Computed values

Calculations on LaGaSe2 (Cmcm) with GGA-PBEsol yield a volume per atom of 27 Å³ per atom. Calculations on a Li-on-Au substitution (Li<sub>Au</sub>) (site 1 of 2) in Ag<sub>2</sub>Au (P-62m, #189) (substitution level 1/9) with r²SCAN yield an a-axis length of 8.019 Å, a cell parameter along the c axis of 2.817 Å, an average nearest-neighbor distance at the 11-coordinate dopant site of 2.806 Å and a relative change in volume per atom of -0.890 %.